First-principles data

Compound & Symmetry & measured & Theory & Formation energy [eV/atom] \\
\hline
orthorhombic K2Sn2O3 & Pmmn & - & DFT-r2SCAN & -1.59 \\
cubic ScZr3Cd4 & Im-3m & - & DFT-r2SCAN & -0.15 \\
rhombohedral Li2RhF & R-3m & - & DFT-r2SCAN & -1.61 \\
hexagonal LaPdCd & P-62m & - & DFT-r2SCAN & -0.73 \\
ZnGaPS & Pmn21 & - & DFT-HSE06 & -0.72 \\
monoclinic AgNbSiO5 & Cc & - & DFT-r2SCAN & -2.42 \\
orthorhombic CaMg2Au & Pnma & - & DFT-r2SCAN & -0.52 \\
orthorhombic SO2Cl2 (sulfuryl chloride) & Fdd2 & - & r²SCAN+rVV10 & -0.87 \\
hexagonal Zr3Ru3SiAs2 & P-62m & - & DFT-r2SCAN & -1.02 \\
Na2SO4 & Cmcm & formation enthalpy -330.9 kcal/mol (III, 298 K) & DFT-r2SCAN & -1.97 \\
Ag2SrO2 & I41/amd & - & DFT-r2SCAN & -1.28 \\
trigonal K2Pb2Si2O7 & P-3m1 & - & DFT-r2SCAN & -2.33 \\